{"formula": "substitutional Zn on an Al site near the amorphous Al2O3/amorphous InGa3Zn2O8 interface", "case": "layer: amorphous Al2O3, distance from interface 2: 0.2 Å, bonded atoms: 4 O", "xc": "HSE", "remark": "one site in one model; a metastable level; this method missed its lab check", "E_t − E_v (0/-1), a-InGa3Zn2O8 [eV]": 1.38, "E_CBM(a-InGa3Zn2O8) − ε(0/-1) [eV]": 1.48, "E_t − E_v (0/-1), a-Al2O3 [eV]": 1.01, "E_CBM(a-Al2O3) − ε(0/-1) [eV]": 4.42}
{"formula": "interstitial oxygen near the interface between amorphous HfO2 and the underlying amorphous InGa3Zn2O8", "case": "6.3 Å into the amorphous InGa3Zn2O8 from interface 1, bonded to 1 Ga + 1 O at charge +1, bonded to 1 Ga + 1 In + 2 Zn at charge -2", "xc": "r²SCAN", "remark": "one site in one model; a metastable level in HSE06; the glass itself may hold the carrier; includes a wider rearrangement of the stack; the defect moves or rebonds away from this site; not converged with the cell's size; its depth differs with its charge; the same calculation in HSE06 missed its lab check", "E_t − E_v (0/-1), a-InGa3Zn2O8 [eV]": 1.57, "E_t − E_v (-1/-2), a-InGa3Zn2O8 [eV]": 0.64}